crystal & symmetry & case & theory & remark & result \\
\hline
hydroxylated α-Al2O3(0001), with 15.3 bridging OH per nm² & - & band of the rock of CH3 bonded to C (mixed with the bend of OH bonded to two Al; 5 modes per cell) at the reacting site after the step Ru(dmbd)(CO)3 → Ru(dmbd)(CO)2* + CO (dmbd = 2,3-dimethylbutadiene), 1.4 nm² cell & r²SCAN+rVV10 & such values missed their lab check in r2SCAN+rVV10; the product may have lower forms & harmonic wavenumber of the lowest mode in the band 997 cm⁻¹; maximum harmonic wavenumber among the band's modes 1048 cm⁻¹ \\
Cu-Al compound CuAl & C2/m & randomly distributed Cl_Cu substitutional defects, concentration 12% on the copper sublattice, 6.0 per 100 sites overall, frozen ions, orientationally averaged & PBEsol + Kubo-Greenwood & the lattice partly rebuilt itself on relaxing & residual resistivity ρ$_0$ 98.7 μΩ·cm; ratio of residual resistivity ρ$_0$ to defect content 16 μΩ cm per % of sites \\
one Sc atom on a free-standing 1H-WSe$_2$ sheet missing one complete WSe_6 trigonal prism & - & - & RPBE on r²SCAN+rVV10 geometries & the same calculation in r2SCAN+rVV10 missed its lab check; the empty opening is metastable & E$_{ads}$ at the most favorable site, referenced to the isolated atom, positive for binding 6.50 eV; energy at the penetration transition state, referenced to the free atom -5.99 eV; most favorable site energy, adatom on the perfect sheet as reference -5.59 eV; transition-state energy for passing through the sheet, relative to an adatom on the pristine sheet -5.09 eV \\
clean (110) face of SnO$_2$ in the rutile structure & - & F atom (in F5Mo; bonded to Mo; F-Mo 1.85 Å) of reacted MoF6 (split into F5Mo (on O and Sn) and F (on Sn)), 0.78 nm⁻² coverage & PBEsol ΔSCF on r²SCAN+rVV10 geometries & not checked against measurements; other products may be lower; less sure, as electrons probably drifted into a level that the hole pulls down & F 1s binding energy shift relative to F bonded to Mo in gas-phase MoF$_6$ -2.06 eV \\
GaN (gallium nitride) & - & $\mathrm{Ge_{Ga}}$-$\mathrm{Li_{Ga}}$ pair, lowest-energy configuration for each charge state & DFT (r2SCAN) & not checked against measurements & defect relaxation volume in charge state -1 at E$_F$ = E$_{VBM}$ -0.6 Å³; trace of the relaxation volume tensor for q = -1, E$_F$ at the CBM -6.3 Å³; change in formation energy per unit tensile biaxial strain in the (001) plane for charge state -1 with the Fermi level at the valence band maximum 33 meV/%; strain sensitivity of the defect formation energy under [100] uniaxial tensile stress, signed minimum over orientations (q = -1, Fermi level at VBM) 10 meV/%; upper limit over orientations of the formation energy vs. tensile strain slope, uniaxial stress along [100], charge -1, Fermi energy at the valence band edge 12 meV/% \\
amorphous In-Ga-Zn oxide (In:Ga:Zn = 2:3:1) & - & Ga atom (with a share of the trapped electrons; neighbours O at 1.83, 1.90 and 1.90 Å; nearest metal In at 2.59 Å; 2.18 Å from the defect) at an O vacancy (charge 0; the missing O was bonded to 2 In, 1 Ga and 1 Zn; nearest metals In at 1.9 Å, Ga at 2.2 Å, Zn at 2.4 Å, In at 2.8 Å and Ga at 3.5 Å) & HSE06 ΔSCF on r²SCAN geometries & not checked against measurements; a learned potential made the glass & ΔBE(Ga 2p) relative to the Ga mean in the defect-free film -1.08 eV \\
AlN (aluminum nitride) & - & $\mathrm{Be_{Al}}$-$\mathrm{Ti_{Al}}$ pair, charge +1, spin 1/2, about Cs symmetry, nucleus: Al with 4 N at 1.89 to 1.90 Å, 2.84 Å from the atom with the most spin & hybrid DFT (HSE06) & the isotropic part lacks core polarization & isotropic component of the aluminum-27 hyperfine interaction 6.75 MHz; ²⁷Al anisotropic hyperfine constant b (A∥ = a + 2b) 0.41 MHz \\
anatase titanium dioxide & - & $\mathrm{N_{O}}$, spin state with total moment 1 μB for defect charge 0 and 0 μB for defect charge -1 & HISS & one charge is never the lowest (negative U); such values missed their lab check & photon energy of vertical emission on electron capture at charge 0, if radiative 0.77 eV; optical ionization energy (vertical) for electron detrapping from charge -1 3.39 eV \\
clean Rh(111) & - & C atom (in C2H5; bonded to 2 H and C, and to Rh of the surface; one of 2 alike) of the adsorbed product of the step ZnEt* → Zn* + Et* (earlier: ZnEt2 dissociates at its bond to Et), 1.01 nm⁻² coverage & PBEsol ΔSCF on r²SCAN+rVV10 geometries & its lab check passed, but had no case like this; the product may have lower forms & C 1s core-level binding energy relative to E$_F$ (calibrated against one experimental peak) 283.12 eV \\
vacant Ge site near the interface between a SiO$_2$ layer and the underlying Si$_{0.75}$Ge$_{0.25}$(110) held at the in-plane lattice constant of Si & - & 4.8 Å from interface 1 into the Si$_{0.75}$Ge$_{0.25}$, site bonded to 1 Ge plus 3 Si, E$_F$ at Si$_{0.75}$Ge$_{0.25}$ valence-band top, chemical potential from Ge & hybrid DFT (HSE06) & one site in one model; not checked against measurements & formation energy (q = +1) 3.77 eV; formation energy (q = -2) 4.53 eV \\
amorphous GaZnO_x (Ga/Zn = 1/5) & - & O atom (neighbours Zn at 2.01 Å (which has 4 O), Zn at 2.01 Å (4 O), Zn at 2.02 Å (4 O), Zn at 2.06 Å (4 O)), quenched structure 4, no defects, broadening of 1 eV, energy axis shifted so the ZnO peak matches experiment & r²SCAN with a full core hole & not checked against measurements; a learned potential made the glass & O K-edge absorption intensity at the top of peak 1 of 2 (as a cross section) 1.27 Mb; σ$_{abs}$ at O K-edge peak 2 of 2 0.43 Mb \\
hydroxylated monoclinic HfO$_2$($\bar{1}$11) surface with terminal and bridging OH densities of 2.3 and 2.3 nm⁻², respectively & - & reaction O-H* + O-Hf(OtBu)3* → (O)2Hf(OtBu)2* + tBuOH (later ligand exchange; following O-H* + Hf(OtBu)4 → O-Hf(OtBu)3* + tBuOH; the grafted Hf is bonded to two O of the surface), slab model with a 1.31 nm² lateral cell & rev-vdW-DF2//r²SCAN+rVV10 & r2SCAN+rVV10 missed its lab check on barriers; a higher saddle may lie on the way; a lower path may exist; may be largely strain; other bonds change too; the saddle may be that of another motion & overall kinetic barrier for reaction and desorption (largest cumulative climb between any state and a later one) 1.92 eV \\